According to r²SCAN+rVV10, the reaction MoCl5 → MoCl4* + Cl* (dissociative adsorption) on clean Si(100)-p(2×2) with buckled dimers (1.18 nm² cell) (remark: not checked against measurements; an electron probably moves on adsorption; the surface has already gained unpaired spins) has an E_ads of the unreacted molecule (negative = bound) of -4.56 eV.